HSE06 run on 4H-carborundum, defect pair of a vacant carbon site and a fluorine atom occupying a carbon lattice site, 4H polytype, charge +2, spin 1/2, on the quasi-cubic site of C and the quasi-cubic site of C, about C1 symmetry, nucleus: C with 4 Si at 1.87 to 1.89 Å, 1.87 Å from the atom with the most spin finished: smallest-magnitude principal value of the ¹³C hyperfine tensor = 20.6 MHz, intermediate-magnitude principal value of the ¹³C hyperfine tensor = 21.5 MHz, largest-magnitude principal value of the ¹³C hyperfine tensor = 37.5 MHz, core-polarization contribution to the ¹³C isotropic hyperfine coupling constant = -5.21 MHz
HSE06 run on diamond (carbon), substitutional fluorine, charge 0, spin 3/2, about C3v symmetry, nucleus: C with 4 C at 1.47 to 1.55 Å, 1.47 Å from the atom with the most spin, mean of 3 alike (remark: a state with opposed spins is lower; not HSE06's ground state) finished: smallest-magnitude principal value of the ¹³C hyperfine tensor = -9.76 MHz, intermediate-magnitude principal value of the ¹³C hyperfine tensor = -10.9 MHz, largest-magnitude principal value of the ¹³C hyperfine tensor = -11.6 MHz, core-polarization contribution to the ¹³C isotropic hyperfine coupling constant = 1.19 MHz
HSE06 run on elemental silicon, defect pair of the oxygen interstitial and the carbon interstitial, charge +1, spin 1/2, about Cs symmetry, nucleus: C with 3 Si at 1.79 to 1.82 Å, part of the defect and with the most spin (remark: sensitive to the k-mesh; rough, as it's sensitive to the k-mesh) finished: smallest-magnitude principal value of the ¹³C hyperfine tensor = 1.93 MHz, intermediate-magnitude principal value of the ¹³C hyperfine tensor = 2.76 MHz, largest-magnitude principal value of the ¹³C hyperfine tensor = 145 MHz, core-polarization contribution to the ¹³C isotropic hyperfine coupling constant = -56.1 MHz